Computed values

formula, space group, case, theory, remark, result
ZrMoGe, Pnma, "(010) surface, 5.3 Å film", DFT (PBEsol), -, density of states within about 0.2 eV of the Fermi level 0.966 states/eV per atom
ZrNi3Zn2, No. 164, "(10-10) surface, 7.2 Å film", DFT (PBEsol), -, density of states within about 0.2 eV of the Fermi level 0.602 states/eV per atom
Ta6WMo5, Immm, "(001) surface, 20.3 Å film", DFT (PBEsol), -, density of states within about 0.2 eV of the Fermi level 0.734 states/eV per atom
ScZr2Ni2, No. 127, "(100) surface, 14.5 Å film", HSE12s, -, density of states within about 0.2 eV of the Fermi level 0.707 states/eV per atom
CuZnOS, No. 156, "(11-20) surface, 5.0 Å film", DFT-LDA, -, density of states within about 0.2 eV of the Fermi level 0.796 states/eV per atom
Zr3Ti3GeSi2, No. 189, -, HSE06 hybrid DFT, -, density of states within about 0.2 eV of the Fermi level 0.439 states/eV per atom
TiRh8, -, "film, in (110) orientation,, about 11 Å thick ({100} on the underlying cubic axes), with Ru for the outermost Rh", r2SCAN meta-GGA, -, density of states within about 0.2 eV of the Fermi level 1.295 states/eV per atom
BaCo6As4, No. 139, "(101) surface, 7.4 Å film", r2SCAN meta-GGA, doubtful, density of states within about 0.2 eV of the Fermi level 0.576 states/eV per atom; spin polarisation near the Fermi level 0.17 %; largest spin moment on one atom 1.745 μB
Co5Ni2, No. 12, "(001) surface, 16.2 Å film", r2SCAN+rVV10, -, density of states within about 0.2 eV of the Fermi level 0.834 states/eV per atom; spin polarisation near the Fermi level -68.12 %; largest spin moment on one atom 2.181 μB
Pt5Ni, No. 189, "(10-10) surface, 12.2 Å film", DFT (PBEsol), -, density of states within about 0.2 eV of the Fermi level 1.868 states/eV per atom; spin polarisation near the Fermi level -12.62 %; largest spin moment on one atom 0.672 μB
RuB, -, "film, in (10-10) orientation,, about 12 Å thick, with P for the outermost B", HSEsol, -, density of states within about 0.2 eV of the Fermi level 0.239 states/eV per atom
ScHfP2, R-3m, -, r2SCAN meta-GGA, -, density of states within about 0.2 eV of the Fermi level 0.338 states/eV per atom; mean Fermi velocity 7.113 10⁵ m/s
WPd4Au, No. 47, "(110) surface, 9.1 Å film", r2SCAN+D3(BJ)-ATM+SOC, -, density of states within about 0.2 eV of the Fermi level 0.567 states/eV per atom
Ti2CrCN2, No. 71, "(010) surface, 8.3 Å film", HISS, -, density of states within about 0.2 eV of the Fermi level 0.116 states/eV per atom; spin polarisation near the Fermi level -18.33 %; largest spin moment on one atom 3.046 μB
ScPtCu, I4mm, -, DFT-LDA, -, density of states within about 0.2 eV of the Fermi level 0.527 states/eV per atom; mean Fermi velocity 4.318 10⁵ m/s
MnRhCoGa, No. 216, -, r2SCAN meta-GGA, -, density of states within about 0.2 eV of the Fermi level 0.570 states/eV per atom; mean Fermi velocity 2.898 10⁵ m/s; spin polarisation near the Fermi level 4.50 %; shear modulus (Hill average) 89.11 GPa; Young's modulus (Hill average) 227.6 GPa; elastic constant C11 243.4 GPa
In5Sn, No. 155, -, HSEsol, -, density of states within about 0.2 eV of the Fermi level 0.441 states/eV per atom
MnNiSe2, No. 164, -, DFT-LDA, doubtful, density of states within about 0.2 eV of the Fermi level 0.458 states/eV per atom; mean Fermi velocity 3.132 10⁵ m/s; spin polarisation near the Fermi level 42.65 %; largest spin moment on one atom 3.756 μB
MoRh2, Pnma, "(100) surface, 9.4 Å film", BEEF-vdW, -, density of states within about 0.2 eV of the Fermi level 1.072 states/eV per atom
YPd2Si2, I4/mmm, "(100) surface, 10.2 Å film", r2SCAN+SOC, -, density of states within about 0.2 eV of the Fermi level 0.552 states/eV per atom
AgIn4, No. 87, -, HISS, -, density of states within about 0.2 eV of the Fermi level 0.388 states/eV per atom
VCo2NiSi5, No. 156, "(11-20) surface, 3.8 Å film", vdW-DF-C09, -, density of states within about 0.2 eV of the Fermi level 0.675 states/eV per atom
Rh2Pt, P-3m1, "(0001) surface, 6.6 Å film", TM, -, density of states within about 0.2 eV of the Fermi level 2.057 states/eV per atom
SrPtIn, No. 189, -, HSE06 hybrid DFT, -, density of states within about 0.2 eV of the Fermi level 0.448 states/eV per atom